H:Si0.5Ge0.5(100)-(2×1) with both atoms of every dimer singly H-terminated, C atom (in C4H12NSi; bonded to 2 H, N and C; one of 2 alike) of the adsorbed product of the step Si-H* + SiH2(NEt2)2 → Si-SiH2(NEt2)* + HNEt2, coverage 0.82 per nm² | r²SCAN+rVV10 (remark: one random arrangement of the alloy; the product may have lower forms) | shortest C–H bond length: 1.09 Å | largest bonded C–H distance: 1.10 Å | bonded C–N distance: 1.46 Å | r(C-C): 1.53 Å | perpendicular height above the outermost heavy atom of the adsorbate-free substrate: 4.2 Å
bare monoclinic HfO2(001), C atom (bonded to 2 H, C and Zn) of intact adsorbed ZnEt2, coverage 0.95 per nm² | r²SCAN+rVV10 (remark: the surface is metastable, as it has a lower form) | shortest C–H bond length: 1.09 Å | largest bonded C–H distance: 1.10 Å | r(C-C): 1.53 Å | bonded C–Zn distance: 2.00 Å | perpendicular height above the outermost heavy atom of the adsorbate-free substrate: 1.9 Å